DFT results

compound & case & functional & remark & standard deviation over sites beside voids of the formation energy (charge 0) [eV] & standard deviation over sites beside voids of the formation energy (charge -1) [eV] & standard deviation over sites beside voids of the formation energy (charge -2) [eV] \\
\hline
O2 as a molecular interstitial in an amorphous InGaZnO4 model obtained by cooling at 3 K ps⁻¹ & electron chemical potential at the CBM, O2 gas reservoir & DFT-HSE06 & a learned potential made the glass; not checked against measurements, and a related check on crystals missed; without dispersion & 0.20 & 0.21 & 0.30 \\